First-principles data

formula	symmetry	functional	result
Pt3Co3Fe2	Pmmm, No. 47	r2SCAN	electric field gradient Vzz at Fe 0.94 ×10²¹ V/m²; Fe quadrupolar asymmetry parameter ηQ 0.73
VBiCsCl6	P312, No. 149	HSE06	magnitude of the largest V magnetic moment within atomic spheres 2.51 μB
KMgPO4·6H2O	Pmn21, No. 31	r²SCAN+rVV10	size of the Mg NMR quadrupolar coupling CQ 4.06 MHz; highest Mg NQR frequency 1.18 MHz; electric field gradient Vzz at P -0.79 ×10²¹ V/m²; P quadrupolar asymmetry parameter ηQ 0.78
In6AgCa	Cmmm, No. 65	r2SCAN	ε2^inter(0.5 eV) 168; ε2^inter(0.75 eV) 97; ε2^inter(1 eV) 56; ε2^inter(1.25 eV) 49; ε2^inter(1.5 eV) 40; ε2^inter(2 eV) 17
FeMnNiO4	Imma, No. 74	r²SCAN+U	magnetic moment on the nickel atom 1.65 μB; magnetic moment on the manganese atom 3.26 μB; magnetic moment on the iron atom -3.73 μB
Pt2FeSc	P4/mmm, No. 123	r2SCAN	bulk modulus B 177 GPa
Zn4Zr3Se	I4/mcm, No. 140	r2SCAN	worst-axis resistivity scaling figure of merit ρ0 × λ 20.9 ×10⁻¹⁶ Ω m²
AlCo2Pr2	Immm, No. 71	r2SCAN	reflectivity for light of wavelength 450 nm 54 %; reflectivity for light of wavelength 550 nm 56 %; reflectivity for light of wavelength 633 nm 58 %; reflectivity for light of wavelength 650 nm 59 %
Co4Y3Ca9O24	P1, No. 1	r²SCAN+U	Pugh's ratio B/G 1.91; longitudinal sound velocity vL 6.83 km/s; transverse elastic wave velocity vt 3.79 km/s; Debye sound velocity vD 4.22 km/s; characteristic Debye temperature Θ 542 K; minimum lattice thermal conductivity κ_min 1.5 W/m·K
ScYCa2Se4	P2/m, No. 10	r2SCAN	plasma energy ħω_p 3.87 eV; rms electron group velocity at EF 5.66 ×10⁵ m/s; ρ0λ product 19.5 ×10⁻¹⁶ Ω m²; smallest intraband plasma frequency 3.11 eV; maximum plasma energy ħω_p 4.30 eV; ρλ product along the best axis 16.3 ×10⁻¹⁶ Ω m²
NaSb3O4Cl2	Amm2, No. 38	r2SCAN	me* along b 0.43 m₀; a-axis electron effective mass 0.50 m₀; me* along c 1.9 m₀
Ca3TeSe2	P-3m1, No. 164	r²SCAN + spin-orbit coupling	bandgap (r2SCAN, SOC included) 1.65 eV